According to r²SCAN, a (211) slab of Mn-Ir compound Mn7Ir in Fm-3m, cubic has a surface energy σ of 2.01 J m⁻². At the r²SCAN+rVV10 level, the (10-14) surface of Cs3BaSrAu4Bi in R3m shows a surface energy σ of 0.42 J m⁻². According to r²SCAN, a (101) slab of Th-Mn-Al compound ThMnAl in Imma, orthorhombic has a surface energy σ of 1.61 J m⁻². According to r²SCAN, a (10-11) slab of titanium silicon carbide MAX phase has a surface energy σ of 2.32 J m⁻². According to r²SCAN, a (20-23) slab of Nb-Fe-Al compound Nb2Fe3Al in P6_3/mmc, hexagonal has a surface energy σ of 2.70 J m⁻². According to r²SCAN, a (110) slab of Na-In compound NaIn3 in Pnma, orthorhombic has a surface energy σ of 0.45 J m⁻². At the r²SCAN+rVV10 level, a (201) slab of Cs-Ba-Bi compound CsBaBi in Pnma, orthorhombic shows a surface energy σ of 0.40 J m⁻². At the r²SCAN level, the (001) surface of HfN2 in I4/mcm (another cut) shows a surface energy σ of 3.77 J m⁻². According to r²SCAN, a (001) slab of Sc-Mn-Ru-In compound Sc4MnRuIn2 in P4/mmm, tetragonal has a surface energy σ of 1.30 J m⁻². At the r²SCAN level, the (111) surface of RbPO3 in C2/c shows a surface energy σ of 0.09 J m⁻². At the r²SCAN+rVV10 level, a (111) slab of silver manganese aluminum telluride AgMn2AlTe4 in I-42m, tetragonal shows a surface energy σ of 0.54 J m⁻². At the r²SCAN level, a (001) slab of cesium magnesium fluoride Cs4Mg3F10 in Cmce, orthorhombic shows a surface energy σ of 0.44 J m⁻². At the r²SCAN+U level, a (10-1) slab of lanthanum chromium oxide La14Cr14O39 in C2, monoclinic (remark: may be polar) shows a surface energy σ of 1.53 J m⁻². According to r²SCAN, a (001) slab of silver mercury indium telluride AgHg2InTe4 in P-42m, tetragonal has a surface energy σ of 0.12 J m⁻². According to r²SCAN, a (111) slab of tetragonal dimanganese boride has a surface energy σ of 2.75 J m⁻². At the GGA-PBEsol level, the (10-1) surface of TiVAs2 in P21/m shows a surface energy σ of 1.48 J m⁻². According to r²SCAN+rVV10, the (110) surface of CdZn2TeSe2 in Cmc21 has a surface energy σ of 0.43 J m⁻². According to r²SCAN, a (11-1) slab of copper mercury oxide CuHgO2 in P2_1/c, monoclinic has a surface energy σ of 0.59 J m⁻². According to r²SCAN, the (121) surface of Rb2K3Ag4TbCu4F32 in P4 (remark: may be polar) has a surface energy σ of 0.40 J m⁻². According to r²SCAN+rVV10, the (10-1) surface of NaLiHgGe in P-1 has a surface energy σ of 0.44 J m⁻². According to r²SCAN, the (110) surface of MgMn2Zn in F-43m has a surface energy σ of 1.23 J m⁻². At the r²SCAN level, the (101) surface of La2HfO5 in Pnma shows a surface energy σ of 0.99 J m⁻². According to r²SCAN+rVV10, a (114) slab of As4B2CdZn in I-42m, tetragonal has a surface energy σ of 0.87 J m⁻². According to r²SCAN+rVV10, a (11-20) slab of indium molybdenum sulfide InMo3S3 in P6_3/m, hexagonal has a surface energy σ of 0.34 J m⁻². According to r²SCAN, a (001) slab of BBaNaO3 in C2/m, monoclinic (remark: may be polar) has a surface energy σ of 0.92 J m⁻². According to r²SCAN, a (112) slab of Ta-Rh-Cu compound TaRhCu in I4mm, tetragonal has a surface energy σ of 2.30 J m⁻². According to r²SCAN, a (115) slab of manganese palladium hydride MnPd4H in Amm2, orthorhombic has a surface energy σ of 1.30 J m⁻². According to r²SCAN+rVV10, a (112) slab of calcium tin sulfide Ca2SnS4 in Cmcm, orthorhombic has a surface energy σ of 0.43 J m⁻². According to r²SCAN+rVV10, the (213) surface of AgCu2SbS4 in I-42m has a surface energy σ of 0.51 J m⁻². At the GGA-PBEsol level, a (141) slab of Fe3Nb2Ru2Sb5Ti3 in Imm2, orthorhombic shows a surface energy σ of 1.84 J m⁻². According to r²SCAN, a (11-1) slab of clinopyroxene CaGe2MgO6 has a surface energy σ of 1.14 J m⁻². According to r²SCAN, a (001) slab of barium iron palladium arsenide Ba3Fe4Pd2As6 in I4/mmm, tetragonal has a surface energy σ of 0.65 J m⁻².